{"formula": "FePt5Zn4", "sg": "P4/mmm, #123", "case": "(110)-oriented surface, 7.9 Å film", "xc": "HSE06 hybrid DFT", "computed E_gap [eV]": 0.0}
{"formula": "Li2MnSiO4", "sg": "Pmn21", "case": "Cu substituting for Mn, 1 in 4", "xc": "HSE06 hybrid DFT", "remark": "doubtful", "computed largest eigenvalue gap in the neighborhood of the Fermi level [eV]": 2.354, "computed HOMO-LUMO gap [eV]": 1.909, "cell spin magnetic moment [μ_B]": 14, "highest spin moment of any atom [μ_B]": 4.533}
{"formula": "Ba4SnGeBi4", "sg": "Cm", "xc": "r2SCAN meta-GGA", "mixing energy relative to Ba2GeBi2 and Ba2SnBi2 in the C2/m structure [meV per atom]": 2.575}
{"formula": "TaPtSi", "sg": "F-43m, #216", "xc": "HSE06 hybrid DFT", "density of electronic states g(E) within roughly 0.4 eV on either side of the Fermi level [states/eV per atom]": 0.829}
{"formula": "Hf2Ni3CuAl2", "sg": "P3m1, #156", "xc": "HSE06 hybrid DFT", "density of electronic states g(E) within roughly 0.2 eV on either side of the Fermi level [states/eV per atom]": 0.254}
{"formula": "Sr4CdInSi2", "sg": "Pmm2, #25", "xc": "DFT (PBEsol)", "density of electronic states g(E) within roughly 0.4 eV on either side of the Fermi level [states/eV per atom]": 0.619}
{"formula": "CaY3", "sg": "P63/mmc, #194", "case": "(10-10)-oriented surface, 12.6 Å film", "xc": "r2SCAN meta-GGA", "computed E_gap [eV]": 0.0}
{"formula": "InAl2As3", "sg": "Pmn21, #31", "case": "(100)-oriented surface, 4.1 Å film", "xc": "r2SCAN+D3(BJ)-ATM", "EA [eV]": 3.6}
{"formula": "Y3Cu8Ga", "sg": "Cm, #8", "xc": "r2SCAN meta-GGA", "density of electronic states g(E) within roughly 0.4 eV on either side of the Fermi level [states/eV per atom]": 0.508}
{"formula": "CaMgIn", "sg": "Pnma, #62", "case": "(100)-oriented surface, 7.7 Å film", "xc": "r2SCAN+SOC", "WF [eV]": 3.0}
{"formula": "La2YIrO7", "sg": "Ama2, #40", "xc": "DFT (PBEsol)", "remark": "doubtful: the cell and its end members may not have kept one structure", "mixing energy relative to La3IrO7 and Y3IrO7 in the Cmcm structure [meV per atom]": -9.503}
{"formula": "Mg3Y3PdGa2", "sg": "P31m, #157", "case": "neutral Mg-on-Ga antisite defect, 27-atom cell", "xc": "r2SCAN meta-GGA", "average nearest-neighbor outward relaxation at the defect site [Å]": 0.097, "maximum atomic displacement in the host lattice [Å]": 0.117}
{"formula": "GaAlNAs", "sg": "Pmn21, #31", "case": "(100)-oriented surface, 6.9 Å film", "xc": "mBEEF", "remark": "doubtful: it includes the strain energy of another functional's geometry", "γ_surf [J/m^2]": 0.6}
{"formula": "MgZr3N", "sg": "Pm-3m, #221", "case": "As-on-N substitution, 1 in 8", "xc": "PET-OMat-S (machine-learned potential)", "substitutional energy [eV]": 4.0}
{"formula": "Ir2CoAl3", "sg": "P4/mmm, #123", "case": "neutral Co-on-Ir antisite defect, 24-atom cell, from the pure elements", "xc": "r2SCAN meta-GGA", "defect formation enthalpy ΔHf [eV]": 1.1}
{"formula": "GeBi2Te4", "sg": "R-3m, #166", "xc": "GW (G₀W₀@r2SCAN)", "computed largest eigenvalue gap in the neighborhood of the Fermi level [eV]": 0.918, "computed HOMO-LUMO gap [eV]": 0.918, "observed": "band gap = 0.2 eV (0 K)"}